Calculated properties

Crystal & Symmetry & Case & Functional & Remark & Result \\
\hline
AsBiPt & P2$_{1}$3 & - & MN15-L & doubtful & 589 nm reflectivity 60.84 %; 589 nm refractive index 4.141; Im(ñ) at 589 nm 3.983 \\
Ni$_{2}$PdSi$_{4}$ & Cm & - & r2SCAN & - & 589 nm reflectivity 49.14 %; 589 nm refractive index 3.543; Im(ñ) at 589 nm 2.688; 193 nm refractive index 1.602; Im(ñ) at 193 nm 2.369 \\
ordered Mg$_{0.125}$Zn$_{0.875}$O & I$\bar{4}$m2 & point defect Al$_\text{Zn}$ (site 2 of 2), 1 in every 14 substituted & r2SCAN & - & 589 nm reflectivity 3.375 %; 589 nm refractive index 1.449; Im(ñ) at 589 nm 0.029; 193 nm refractive index 1.964; Im(ñ) at 193 nm 0.391 \\
Ge$_{3}$SiTiW & C2 & - & PBEsol & - & 589 nm reflectivity 53.28 %; 589 nm refractive index 3.974; Im(ñ) at 589 nm 3.047; 193 nm refractive index 1.735; Im(ñ) at 193 nm 3.527 \\